Compound; Space group; Method; Calculated band gap by G0W0, before the exciton [eV]
Rb3K(BF4)4; P21/m; G0W0 from r²SCAN, before the exciton; 13.47